DFT results

PBEsol ΔSCF on r2SCAN+rVV10 geometries run on clean (0001) surface of β-Si3N4, surface Si atom (bonded to 3 N, and to C of the adsorbate; 0.2 Å below the adsorbate-free surface's top heavy atom) beside intact adsorbed RuCp2, θ = 0.67 nm⁻² (remark: its lab check passed, but had no case like this; the surface is metastable, as it has a lower form; partly dissociated, with a bond stretched by over 18%) finished: core-level Si 2p3/2 binding-energy shift (relative to the substrate's own line) = -0.71 eV
HSE06 ΔSCF on r2SCAN+rVV10 geometries run on Si(100)-(2×1) with two Cl atoms per dimer, one at each end, Si atom (in F2Si; bonded to 2 F, and to Cl and Si of the surface) of reacted SiF2 (turned into ClF2Si (with Cl from the slab, on Si)), θ = 0.85 nm⁻² (remark: not checked against measurements; other products may be lower) finished: core-level Si 2p3/2 binding-energy shift (relative to Si bonded to 2 F in gaseous SiF2) = -2.16 eV
PBEsol ΔSCF on r2SCAN+rVV10 geometries run on OH-terminated α-cristobalite SiO2(101) bearing 4.9 single Si–OH groups per square nanometer, Si atom (in C4H11O2Si; bonded to H and 2 O, and to O of the surface) of the adsorbed product of the step O-Si(OEt)3* → O-SiH(OEt)2* + MeCH=O (earlier: Si(OEt)4 binds at O-H and loses OEt as EtOH), θ = 0.61 nm⁻² (remark: not checked against measurements; the product may have lower forms) finished: core-level Si 2p3/2 binding-energy shift (relative to Si bonded to 4 O in gaseous Si(OEt)4) = 0.71 eV
r2SCAN ΔSCF on r2SCAN+rVV10 geometries run on amorphous HfO2 with 6.7 OH per nm², Si atom (bonded to F and 3 C) of intact adsorbed SiMe3F, coverage 0.84 per nm² (remark: not checked against measurements; one small patch, and a learned potential made the glass) finished: core-level Si 2p3/2 binding-energy shift (relative to Si bonded to F and 3 C in gaseous SiMe3F) = -0.45 eV, initial-state part of the Si 2p3/2 shift (relative to Si bonded to F and 3 C in gaseous SiMe3F) = 0.63 eV, final-state (screening) part of the Si 2p3/2 shift (relative to Si bonded to F and 3 C in gaseous SiMe3F) = -1.08 eV